Computed values

Calculations on KHgIn in Pnma, no. 62 with r2SCAN yield an enthalpy of formation of -0.27 eV/atom.
With LDA, we obtain for TlP6Cl in Pc, no. 7 an enthalpy of formation of -0.20 eV/atom.
With r2SCAN, we obtain for EuMgPd in Pnma, no. 62 an enthalpy of formation of -0.60 eV/atom.
With r2SCAN, we obtain for Li2LuScO4 in P2/c, no. 13 an enthalpy of formation of -3.20 eV/atom.
With r²SCAN+U, we obtain for Fe2GaMoO6 in R3 an enthalpy of formation of -1.85 eV/atom.
With r2SCAN, we obtain for GdNbB4 in P6/mmm, no. 191 an enthalpy of formation of -0.75 eV/atom.
Calculations on Ba(O2)3 in C2/c with r2SCAN yield an enthalpy of formation of -0.83 eV/atom.
With r²SCAN+rVV10, we obtain for AgCrSe2 (silver chromium diselenide) in R-3m, no. 166 an enthalpy of formation of -0.55 eV/atom.